Crystal & Space group & System & Method & Remark & Result \\
\hline
BeGeAsP & I212121, no. 24 & p-type transport & HSE06+SOC & - & Seebeck coefficient at 900 K (doping 1e+18 per cm³) 629 μV/K; Seebeck coefficient at 900 K (doping 1e+19 per cm³) 433 μV/K; Seebeck coefficient at 900 K (doping 1e+20 per cm³) 247 μV/K; Seebeck coefficient at 900 K (doping 1e+21 per cm³) 101 μV/K \\
BaY2S4 & Pnma, no. 62 & n-type carriers & HSE06+SOC & - & Seebeck coefficient at 900 K (doping 1e+18 per cm³) -566 μV/K; Seebeck coefficient at 900 K (doping 1e+19 per cm³) -368 μV/K; Seebeck coefficient at 900 K (doping 1e+20 per cm³) -180 μV/K \\
witherite (barium carbonate) & - & p-type transport & HSE06+SOC & - & Seebeck coefficient at 900 K (doping 1e+18 per cm³) 810 μV/K; Seebeck coefficient at 900 K (doping 1e+19 per cm³) 612 μV/K; Seebeck coefficient at 900 K (doping 1e+20 per cm³) 414 μV/K; Seebeck coefficient at 900 K (doping 1e+21 per cm³) 215 μV/K \\
BaAg2ZrS4 & I222, no. 23 & p-type transport & r2SCAN+SOC & - & Seebeck coefficient at 900 K (doping 1e+18 per cm³) 527 μV/K; Seebeck coefficient at 900 K (doping 1e+19 per cm³) 337 μV/K; Seebeck coefficient at 900 K (doping 1e+20 per cm³) 157 μV/K \\
ordered Sr0.5Ca0.5AlSiN3 & P1, no. 1 & p-type transport & r2SCAN+SOC & - & Seebeck coefficient at 900 K (doping 1e+18 per cm³) 707 μV/K; Seebeck coefficient at 900 K (doping 1e+19 per cm³) 509 μV/K; Seebeck coefficient at 900 K (doping 1e+20 per cm³) 312 μV/K; Seebeck coefficient at 900 K (doping 1e+21 per cm³) 135 μV/K \\
Sc2HfS5 & Cmcm, no. 63 & p-type transport & r2SCAN+SOC & - & Seebeck coefficient at 900 K (doping 1e+18 per cm³) 626 μV/K; Seebeck coefficient at 900 K (doping 1e+19 per cm³) 428 μV/K; Seebeck coefficient at 900 K (doping 1e+20 per cm³) 238 μV/K; Seebeck coefficient at 900 K (doping 1e+21 per cm³) 87 μV/K \\
SrRh2Ga2 & Fddd, no. 70 & p-type transport & r2SCAN+SOC & The undoped crystal's own electrons and holes change the coefficient by 10 μV/K or more up to 10¹⁹ per cm³ at 300 K, up to 10²⁰ at 600 K and up to 10²¹ at 900 K, and the second set's often at heavier doping and lower temperature too. Those values, of which some even have their sign reversed, hang on the gap, and on giving electrons and holes the same relaxation time. HSE06 gives these bands a gap of 0.05 eV & Seebeck coefficient at 900 K (doping 1e+18 per cm³) -30 μV/K; Seebeck coefficient at 900 K (doping 1e+19 per cm³) -26 μV/K; Seebeck coefficient at 900 K (doping 1e+20 per cm³) 17 μV/K; Seebeck coefficient at 900 K (doping 1e+21 per cm³) 123 μV/K \\
trirutile zinc antimonate & - & p-type transport & r2SCAN+SOC & - & Seebeck coefficient at 900 K (doping 1e+18 per cm³) 833 μV/K; Seebeck coefficient at 900 K (doping 1e+19 per cm³) 635 μV/K; Seebeck coefficient at 900 K (doping 1e+20 per cm³) 437 μV/K; Seebeck coefficient at 900 K (doping 1e+21 per cm³) 238 μV/K \\
low-temperature monoclinic barium bismuth oxide & P21/c, no. 14 & p-type transport & r2SCAN+SOC & The undoped crystal's own electrons and holes change the coefficient by 10 μV/K or more up to 10¹⁸ per cm³ at 300 K, up to 10²⁰ at 600 K and up to 10²⁰ at 900 K, and the second set's often at heavier doping and lower temperature too. Those values, of which some even have their sign reversed, hang on the gap, and on giving electrons and holes the same relaxation time. r2SCAN usually makes a gap too narrow. HSE06 gives these bands a gap of 0.60 eV & Seebeck coefficient at 900 K (doping 1e+18 per cm³) -51 μV/K; Seebeck coefficient at 900 K (doping 1e+19 per cm³) -16 μV/K; Seebeck coefficient at 900 K (doping 1e+20 per cm³) 214 μV/K; Seebeck coefficient at 900 K (doping 1e+21 per cm³) 135 μV/K \\
Pr2NCl3 & Ibam & electrons & r2SCAN+SOC & - & Seebeck coefficient at 900 K (doping 1e+18 per cm³) -749 μV/K; Seebeck coefficient at 900 K (doping 1e+19 per cm³) -551 μV/K; Seebeck coefficient at 900 K (doping 1e+20 per cm³) -353 μV/K; Seebeck coefficient at 900 K (doping 1e+21 per cm³) -160 μV/K \\
magnesium dioxide (MgO2) & Pa-3, no. 205 & p-type transport & r2SCAN+SOC & - & Seebeck coefficient at 900 K (doping 1e+18 per cm³) 884 μV/K; Seebeck coefficient at 900 K (doping 1e+19 per cm³) 686 μV/K; Seebeck coefficient at 900 K (doping 1e+20 per cm³) 488 μV/K; Seebeck coefficient at 900 K (doping 1e+21 per cm³) 290 μV/K \\
Cu2CdSiSe2S2 & Fmm2, no. 42 & n-type carriers & r2SCAN+SOC & - & Seebeck coefficient at 900 K (doping 1e+18 per cm³) -427 μV/K; Seebeck coefficient at 900 K (doping 1e+19 per cm³) -240 μV/K; Seebeck coefficient at 900 K (doping 1e+20 per cm³) -105 μV/K \\
α-Sr2V2O7 & P-1 & electrons & r2SCAN+SOC & The electrons are so heavy that they may hop rather than move in bands, which the calculation assumes & Seebeck coefficient at 900 K (doping 1e+18 per cm³) -818 μV/K; Seebeck coefficient at 900 K (doping 1e+19 per cm³) -620 μV/K; Seebeck coefficient at 900 K (doping 1e+20 per cm³) -422 μV/K; Seebeck coefficient at 900 K (doping 1e+21 per cm³) -223 μV/K \\
Ge3Si13 & P1 & electrons & HSE06+SOC & - & Seebeck coefficient at 900 K (doping 1e+18 per cm³) -620 μV/K; Seebeck coefficient at 900 K (doping 1e+19 per cm³) -452 μV/K; Seebeck coefficient at 900 K (doping 1e+20 per cm³) -260 μV/K; Seebeck coefficient at 900 K (doping 1e+21 per cm³) -100 μV/K \\
sillenite-type bismuth silicon oxide & - & n-type carriers & HSE06+SOC & - & Seebeck coefficient at 900 K (doping 1e+18 per cm³) -677 μV/K; Seebeck coefficient at 900 K (doping 1e+19 per cm³) -479 μV/K; Seebeck coefficient at 900 K (doping 1e+20 per cm³) -283 μV/K; Seebeck coefficient at 900 K (doping 1e+21 per cm³) -103 μV/K \\
La4TiO4Se4 & C2/m, no. 12 & p-type transport & HSE06+SOC & - & Seebeck coefficient at 900 K (doping 1e+18 per cm³) 725 μV/K; Seebeck coefficient at 900 K (doping 1e+19 per cm³) 543 μV/K; Seebeck coefficient at 900 K (doping 1e+20 per cm³) 345 μV/K; Seebeck coefficient at 900 K (doping 1e+21 per cm³) 151 μV/K \\
SrCa3Sn2 & Pmc21 & electrons & HSE06+SOC & - & Seebeck coefficient at 900 K (doping 1e+18 per cm³) -204 μV/K; Seebeck coefficient at 900 K (doping 1e+19 per cm³) -398 μV/K; Seebeck coefficient at 900 K (doping 1e+20 per cm³) -256 μV/K; Seebeck coefficient at 900 K (doping 1e+21 per cm³) -110 μV/K \\
half-Heusler lithium zinc antimonide & - & p-type transport & HSE06+SOC & - & Seebeck coefficient at 900 K (doping 1e+18 per cm³) 541 μV/K; Seebeck coefficient at 900 K (doping 1e+19 per cm³) 348 μV/K; Seebeck coefficient at 900 K (doping 1e+20 per cm³) 172 μV/K \\
ordered Ba0.25Sr0.75ZrO3 & Pm, no. 6 & n-type carriers & HSE06+SOC & - & Seebeck coefficient at 900 K (doping 1e+18 per cm³) -700 μV/K; Seebeck coefficient at 900 K (doping 1e+19 per cm³) -503 μV/K; Seebeck coefficient at 900 K (doping 1e+20 per cm³) -311 μV/K; Seebeck coefficient at 900 K (doping 1e+21 per cm³) -144 μV/K \\
NaLi2BP2O8 & P-1, no. 2 & p-type transport & r2SCAN+SOC & - & Seebeck coefficient at 900 K (doping 1e+18 per cm³) 817 μV/K; Seebeck coefficient at 900 K (doping 1e+19 per cm³) 618 μV/K; Seebeck coefficient at 900 K (doping 1e+20 per cm³) 420 μV/K; Seebeck coefficient at 900 K (doping 1e+21 per cm³) 226 μV/K \\
Rb2AgPS4 & P-1, no. 2 & p-type transport & HSE06+SOC & - & Seebeck coefficient at 900 K (doping 1e+18 per cm³) 779 μV/K; Seebeck coefficient at 900 K (doping 1e+19 per cm³) 581 μV/K; Seebeck coefficient at 900 K (doping 1e+20 per cm³) 382 μV/K; Seebeck coefficient at 900 K (doping 1e+21 per cm³) 185 μV/K \\
magnesium germanium diarsenide (MgGeAs2) & I-42d, no. 122 & p-type transport & r2SCAN+SOC & - & Seebeck coefficient at 900 K (doping 1e+18 per cm³) 648 μV/K; Seebeck coefficient at 900 K (doping 1e+19 per cm³) 453 μV/K; Seebeck coefficient at 900 K (doping 1e+20 per cm³) 271 μV/K; Seebeck coefficient at 900 K (doping 1e+21 per cm³) 126 μV/K \\
Al2Si2O7 & C2/m & electrons & r2SCAN+SOC & - & Seebeck coefficient at 900 K (doping 1e+18 per cm³) -527 μV/K; Seebeck coefficient at 900 K (doping 1e+19 per cm³) -331 μV/K; Seebeck coefficient at 900 K (doping 1e+20 per cm³) -150 μV/K \\
Ca5Ge3 & I4/mcm, no. 140 & n-type carriers & r2SCAN+SOC & The undoped crystal's own electrons and holes change the coefficient by 10 μV/K or more up to 10²⁰ per cm³ at 300 K, up to 10²⁰ at 600 K and up to 10²⁰ at 900 K, and the second set's often at heavier doping and lower temperature too. Those values hang on the overlap, and on giving electrons and holes the same relaxation time. r2SCAN can close a real gap. HSE06 gives these bands no gap & Seebeck coefficient at 900 K (doping 1e+18 per cm³) -45 μV/K; Seebeck coefficient at 900 K (doping 1e+19 per cm³) -46 μV/K; Seebeck coefficient at 900 K (doping 1e+20 per cm³) -50 μV/K; Seebeck coefficient at 900 K (doping 1e+21 per cm³) -63 μV/K \\